Calculated properties

At the DFT (LDA) level, a 3-layer stack of MoSe2 in AbA BcB CaC stacking (sites lettered from the bottom, anions in capitals) (remark: not checked against measurements) shows a lattice constant (fixed at the lone layer's) of 3.244 Å, an electrostatic potential step (vacuum above minus below) of -138.9 mV and an out-of-plane 2D polarization (positive upward) of -1.230 pC/m. At the ωB97M-V//ωB97X-D3(BJ) level, the gas-phase dissociation AlH2(SiH3)⁺ → AlH2 + SiH3⁺ (remark: not checked against measurements) shows a dissociation energy at 0 K of 2.06 eV. According to DFT (r2SCAN), Ge segregated at the Σ9 (221)[1-10] symmetric tilt grain boundary in fcc Cu (one solute atom per 0.77 nm²) (remark: only its sign was checked against measurements) has a Rice-Wang change in the work of separation per solute atom (negative if embrittling) (solute at its most stable site on either fracture surface) of -0.65 eV and a change in the work of separation per area (solute at its most stable site on either fracture surface) of -0.14 J/m². According to RPBE//rev-vdW-DF2, tetragonal palladium monoxide in P4$_2$/mmc, no. 131 (remark: not checked against measurements; counts from a falsely ferromagnetic state of an element) has a formation energy of -0.32 eV/atom. As measured, PdO (P42/mmc) has a formation enthalpy of -112.6 kJ/mol (298 K). At the rev-vdW-DF2 on r2SCAN+rVV10 geometries level, the reaction Si-CH3 + H2 → Si-H + CH4 of one molecule with one Si-CH3 bond in organosilicate glass (SiCOH) with CH3/Si = 2/3 (Si$_{27}$C$_{18}$O$_{45}$H$_{54}$ model) (at one 1.83 Å bond picked for a low transition state, with the attacked Si bonded to 3 O and 1 C, and the leaving C to 3 H and 1 Si at angles of 110°, 111° and 113° to the bond) (remark: the same calculation in r2SCAN+rVV10 missed its lab check on reaction energies; the glass is a bond-switching model) shows a reaction energy (from the free gas and the empty glass, with the by-product removed to the gas, negative if favourable) of -0.06 eV. According to DFT-PBEsol, a single Mo adatom on Ta(110) with Mg in a quarter of its top layer (remark: the same calculation in r2SCAN+rVV10 missed its lab check on metal adatoms; the adatom is metastable, as it's lower once it enters or rearranges the surface; the added element's arrangement is assumed) has an adsorption energy from the free atom (negative if bound) of -5.719 eV. At the ωB97X-D3(BJ) level, the gas-phase reaction Ru(chd)(CO)2 + Si(NH2)(OSiH3)3 → RuH(NHSi(OSiH3)3)(chd)(CO)2 (second reactant: a molecular model of an amino group on oxide; surface modeled: silicon oxynitride; chd: 1,3-cyclohexadiene) shows a Hirshfeld charge on the Ru in the first reactant of 0.30 e, a H-N distance (reacting bond in the second reactant) of 1.01 Å and a H-N Mayer bond order (reacting bond in the second reactant) of 0.93. At the r2SCAN-D4//ωB97X-D3(BJ) level, F⁺ fragment ion production via e⁻ + YF$_3$ → YF$_2$ + F⁺ + 2e⁻ in the gas phase (remark: not checked against measurements) shows a thermochemical threshold energy at 0 K of 24.16 eV. At the hybrid DFT (HSE06) level, a Br substitutional on O in monoclinic gallia (on the 4i site with 3 Ga neighbours at a mean 1.91 Å, with the pure elements as reservoirs) (remark: not checked against measurements) shows a formation energy with Fermi level in mid gap of 3.03 eV, a most stable charge with Fermi level in mid gap of 1 e, a formation energy with Fermi level at valence band top (charge +2) of 0.85 eV and a formation energy with Fermi level at valence band top (charge +1) of 0.92 eV. At the r2SCAN on r2SCAN+rVV10 geometries level, a surface Ir atom (bonded to 9 Ir, and to N of the adsorbate; 1.1 Å below the adsorbate-free surface's top heavy atom) beside intact adsorbed NF3 on (111) surface of iridium with 25% of its fcc hollows occupied by oxygen in a 2×2 superstructure (coverage 0.98 per nm²) (remark: at best metastable, as a reacted form is lower) shows a Bader charge of Ir (ground state) of 0.09 e and a Bader charge of Ir (with the core hole, counting its charge) of -0.07 e. According to hybrid DFT (HSE06), the B interstitial in 2H-molybdenum(IV) telluride in P6$_3$/mmc, no. 194 (remark: a lower state may be missing; a charge may not be stable; this method missed its lab check on levels) has an emission width at 300 K (electron capture at charge +1) of 0.26 eV. At the HSE06 (relaxed in HSE06) level, H_O in a-GaZnO (Ga:Zn = 1:5) (remark: a learned potential made the glass; not checked against measurements; leaves out levels buried in the valence band; some of its traps are shallow in r2SCAN, and may ionise in a larger cell) shows a standard deviation over sites of the filled Kohn-Sham defect level (charge -1) of 0.40 eV. At the r2SCAN+rVV10 level, the reaction N-H* + SiH4 → N-SiH3* + H2 (first ligand exchange) on β-Si$_3$N$_4$ (0001) surface with NH$_2$ and NH densities of 6.0 and 6.0 nm⁻², respectively (1.50 nm² cell) shows a length of the new Si-N bond in the product of 1.71 Å. According to HISS + transition-state theory with r2SCAN prefactors, H_i in a-Ga-Zn-O (Ga:Zn = 2:1) (168-atom sample no. 7) (remark: a learned potential made the glass; the activation energy is too high, to judge by measurements) has a log10 of the defect's diffusivity in cm²/s (at 100 °C, Fermi level at the conduction band minimum, with trapping at charge -1) of -23.5, a log10 of the defect's diffusivity in cm²/s (at 200 °C, Fermi level at the conduction band minimum, with trapping at charge -1) of -18.9, a log10 of the defect's diffusivity in cm²/s (at 300 °C, Fermi level at the conduction band minimum, with trapping at charge -1) of -15.8 and a log10 of the defect's diffusivity in cm²/s (at 400 °C, Fermi level at the conduction band minimum, with trapping at charge -1) of -13.6. According to ωB97M-V//r2SCAN+rVV10, the reaction O-H* + O-Hf(C5H5)(NMe2)2* → (O)2Hf(C5H5)(NMe2)* + HNMe2 (later ligand exchange; following O-H* + HfCp(NMe2)3 → O-Hf(C5H5)(NMe2)2* + HNMe2; the grafted Hf is bonded to two O of the surface) on hydroxylated monoclinic HfO2(-111), with 2.3 terminal OH and 2.3 bridging OH per nm² (1.31 nm² cell) (remark: not checked against measurements) has a reaction energy (to the separated products) of 1.00 eV, a reaction energy (to the adsorbed products, before desorption) of 0.39 eV and a desorption energy of the gaseous product of 0.61 eV. At the PBE0-D3(BJ)//ωB97X-D3(BJ) level, the gas-phase dissociation n-C3F7I → C2F5 + CF2I (parent molecule: heptafluoro-1-iodopropane) (remark: not checked against measurements) shows a bond dissociation energy at 0 K of 3.42 eV. According to r2SCAN+rVV10, 2,2,6,6-tetramethyl-3,5-heptanedione (enol) adsorbed on Mo(110), with half a layer of O in threefold hollows (2×1) (coverage 0.55 per nm², intact) (remark: at best metastable, as a reacted form is lower in r2SCAN+rVV10) has a shortest bond from adsorbate O to surface Mo of 2.24 Å, a largest change in O-H bond length on adsorption of -0.047 Å, a largest change in C-O bond length on adsorption of 0.017 Å and a largest change in C-C bond length on adsorption of -0.012 Å. According to DFT-PBEsol, Ru hopping between interstitial positions in 4H-carborundum (path: the lowest for long-range travel within one plane, charge +2) (remark: a rival form or path lies close; not checked against measurements) has a lowest principal value of the saddle's elastic dipole less the ground state's orientation average (positive if it expands the crystal) of -1.6 eV, a middle principal value of the saddle's elastic dipole less the ground state's orientation average (positive if it expands the crystal) of 7.8 eV and a highest principal value of the saddle's elastic dipole less the ground state's orientation average (positive if it expands the crystal) of 17.8 eV. According to ωB97X-D3(BJ), gaseous ClF3 (name: chlorine trifluoride) has a shortest Cl-F distance (center to ligand) of 1.597 Å, a longest Cl-F distance (center to ligand) of 1.691 Å, a smallest F-Cl-F angle of 87 degrees and a largest F-Cl-F angle of 174 degrees. According to ωB97M-V//PBE0-D3(BJ) in PySCF, the gas-phase reaction CH3CH2CH2CH3 → CH3CHCHCH3 + H2 (remark: not checked against measurements) has a reaction enthalpy at 298 K of 120.4 kJ/mol. According to transition-state theory on r2SCAN+rVV10 (no better than guessing on published processes), the initial uptake of tricarbonyl(2,3-dimethylbutadiene)ruthenium after the inhibitor butylphosphonic acid (100 Pa; a layer with a one-molecule gap in each cell wherever it stays) on pristine Ru(0001) compared to a-SiO$_2$ with a surface OH density of 4.1 per nm² (precursor at 10 Pa) (remark: this method missed its lab check on sticking probabilities; first steps on ideal surfaces, not a film's selectivity; one patch of a glass that a learned potential made; the slab has a lower form; this approach missed its lab check on selectivity; uptake on Ru(0001) is rough; uptake on SiO2 may be too high) has a log10 of the uptake rate on Ru(0001) over that on SiO2 (150 °C) of -18.8 and a log10 of the uptake rate on Ru(0001) over that on SiO2 (250 °C) of -15.5. At the RPBE//rev-vdW-DF2 level, the loss of one I atom from adsorbed NiI$_2$ to the Al/Ni-terminated NiAl(110) surface, leaving NiI* and I* (remark: this method puts whole depositions too far uphill) shows a reaction energy (each species adsorbed separately) of 0.28 eV. According to r2SCAN ΔSCF on r2SCAN+rVV10 geometries, an N atom (bonded to 2 C, and to Si of the surface) of intact adsorbed pyridine on bare NiSi(010), in the setting Pnma, whose b is the shortest axis (coverage 0.89 per nm²) (remark: not checked against measurements; the thin slab distorts; the surface is metastable, as it has a lower form) has a core-level N 1s binding-energy shift (relative to N bonded to 2 C in gaseous pyridine, after adding the adsorbate-free surface's work function) of -0.98 eV, an initial-state part of the N 1s shift (relative to N bonded to 2 C in gaseous pyridine, after adding the adsorbate-free surface's work function) of 2.20 eV and a final-state (screening) part of the N 1s shift (relative to N bonded to 2 C in gaseous pyridine, after adding the adsorbate-free surface's work function) of -3.18 eV. According to LAK + defect scattering theory, interstitial C in Ru in P63/mmc has a residual resistivity in the dilute limit (averaged over directions) of 3.46 μΩ cm per at.%. According to HSE06 on r2SCAN+rVV10 geometries, a 3-layer stack of BN in Ab Ca Ac stacking (sites lettered from the bottom, anions in capitals) (remark: not checked against measurements) has a mean electrostatic potential at layer 2's atoms minus layer 1's (from the bottom) of -89.5 mV and a mean electrostatic potential at layer 3's atoms minus layer 2's (from the bottom) of -22.0 mV. At the DFT (r2SCAN) level, a Zn atom (bonded to 4 O; 3.71 Å from the defect) at an O vacancy holding two H (charge +2; as one H on metal and a hydroxyl; the missing O was bonded to 3 In and 1 Ga; nearest metals Ga at 1.7 Å, In at 2.3 Å, In at 2.6 Å, In at 2.9 Å and In at 3.3 Å) in amorphous In-Ga-Zn oxide (In:Ga:Zn = 3:1:1) (remark: not checked against measurements; a learned potential made the glass; without the cell's charged background, about 0.2 eV higher per unit of positive charge; with the core hole its sign may differ) shows an initial-state Zn 1s binding-energy shift (relative to its element's mean in the defect-free film) of 0.44 eV and an initial-state Zn 1s binding-energy shift (relative to the same atom without the defect) of 0.56 eV. At the r2SCAN + Boltzmann transport with a constant mean free path level, Sr3Al2Ge2 in Immm (r2SCAN structure, axes a < b < c) (remark: this method missed its lab check; so anisotropic that a polycrystal's value can lie far from the mean) shows an apparent carrier density from the size of the mean Hall coefficient at 295 K of 2.96 ×10²² cm⁻³ and a Hall mobility at 295 K per nm of mean free path of 0.476 cm²/(V s). At the r2SCAN+rVV10 level, a free-standing (111) film of 5 cation layers cut from polar orthorhombic (Pca21) ZrO2 (polar axis c, with 1 × (O replaced by 2 Cl) on each face per 46 Å² cell) (remark: not checked against measurements; includes the effect of the field from its faces' net charge; it may have no barrier to the lower form; only metastable) shows an excess stress per face along the cell's 7.17 Å edge (positive if tensile) of 0.59 N/m, an excess stress per face perpendicular to the cell's 7.17 Å edge (positive if tensile) of 2.16 N/m and a magnitude of the shear excess stress per face along the cell's 7.17 Å edge of 0.10 N/m. At the HSE06-D3//r2SCAN+rVV10 level, TiCl$_4$ on defective single-layer MoS$_2$ (unsupported), with 1 in 16 S sites of the top S layer vacant (coverage 0.72 per nm², intact) (remark: not checked against measurements) shows an adsorption energy (negative if bound) of -0.79 eV. At the ωB97M-V//ωB97X-D3(BJ) level, gaseous ScCl3(NHMe2) (name: trichloro(dimethylamine)scandium) (remark: not checked against measurements) shows a vertical ionization energy of 10.89 eV, an adiabatic ionization energy (the cation is in loosely held pieces) of 9.51 eV, an adiabatic electron affinity of 0.64 eV and an anion vertical detachment energy of 1.41 eV. At the ωB97M-V//PBE0-D3(BJ) level, the gas-phase reaction CH2NH → HCN + H2 (remark: not checked against measurements) shows a reaction enthalpy at 298 K of 51.8 kJ/mol. According to HSE06 on r2SCAN+rVV10 geometries, layered hexagonal (held flat) AlN with Nd on 33.3% of the cation sites (stress-free, one quasi-random Al32Nd16N48 cell) (remark: not checked against measurements; 4f levels left out) has a highest filled level relative to the wurtzite phase's (aligned at the anions) of 0.54 eV and a lowest empty level relative to the wurtzite phase's (aligned at the anions) of -0.52 eV.